DFT results

a-HfO2 with a surface OH coverage of 6.7 per nm², reaction O-H* + Y(MeCp)3 → O-Y(MeCp)2* + MeCpH (Y(MeCp)3 = tris(methylcyclopentadienyl)yttrium) at a full inhibitor layer of (dimethylamino)trimethylsilane (bound by SiMe3(NMe2) + H* → SiC3H9* + C2H7N; 2.5 per nm²), 1.19 nm² periodic slab, gas held at 10 Pa; transition-state theory on optB88-vdW//r2SCAN+rVV10 (remark: not checked against measurements; a surface atom is drawn up, over an unknown barrier; one patch of a glass that a learned potential made; with estimated vibrations); Arrhenius activation energy of desorption of the gaseous product (250 °C): 0.72 eV; log10 of the rate constant of desorption of the gaseous product in s⁻¹ (250 °C): 10.2
amorphous SiO2 with 4.1 OH per nm², reaction C7H5O2* + H* → PhCOOH at a full inhibitor layer of benzoic acid (bound by PhCOOH + OH* → C7H5O2* + H2O; 3.4 per nm²), 1.45 nm² cell; transition-state theory on ωB97M-V//r2SCAN+rVV10 (remark: r2SCAN+rVV10 missed its lab check on layers' densities and losses; one patch of a glass that a learned potential made; the slab has a lower form; with estimated vibrations); Arrhenius activation energy of desorption of the gaseous product (250 °C): 0.91 eV; log10 of the rate constant of desorption of the gaseous product in s⁻¹ (250 °C): 8.5